Calculated properties

RbI3 (Pnma), (001) surface, 14.7 Å film by PET-OMat-S (machine-learned potential) → surface energy 0.05 J/m2
Sr2Cu3O5 (Cmmm), (100) surface, 7.8 Å film by r²SCAN → surface energy 1.04 J/m2
SrCa5Zn6 (Cmmm), (010) surface, 7.8 Å film by HSE12 (remark: doubtful: it includes the strain energy of another functional's geometry) → surface energy 0.71 J/m2
Ti3Ta2Ru4Co (No. 99), (110) surface, 6.4 Å film by LDA (remark: doubtful: it includes the strain energy of another functional's geometry) → surface energy 2.81 J/m2
ScPd7As2 (I4/mmm), (100) surface, 6.0 Å film by GGA-PBEsol → surface energy 1.45 J/m2
CaMnF6 (No. 12), (010) surface, 14.3 Å film by LDA (remark: doubtful: it includes the strain energy of another functional's geometry) → surface energy 0.68 J/m2
InSn2Te3 (No. 164), (11-20) surface, 4.4 Å film by r2SCAN+SOC (remark: doubtful: it includes the strain energy of another functional's geometry) → surface energy 0.18 J/m2
Ti4Ta4W3 (No. 12), (100) surface, 14.4 Å film by HSE (remark: doubtful: it includes the strain energy of another functional's geometry) → surface energy 2.28 J/m2